First-principles data

H interstitial near the amorphous La2O3/amorphous HfO2 interface (distance to interface 1 = 0.7 Å, in a-La2O3, CN(O) = 1 at q = +1, CN(Hf) = 1 and CN(La) = 2 at q = -1) was studied in HSE06 hybrid DFT (remark: one site in one model; a metastable level; not converged with the cell's size; this method missed its lab check; includes rebonding), where its vertical trap level ET − EV(a-La2O3) for charge 0 → -1 equals 3.63 eV, its ionic relaxation energy in charge state -1 after a vertical transition from charge state 0 equals 2.55 eV, its vertical trap level ET − EV(a-La2O3) for charge -1 → 0 equals -0.12 eV, its ionic relaxation energy in charge state 0 after a vertical transition from charge state -1 equals 1.20 eV and its ΔQ = (Σ mi ΔR_i²)^½ between charge states 0 and -1 equals 12.8 amu^½ Å.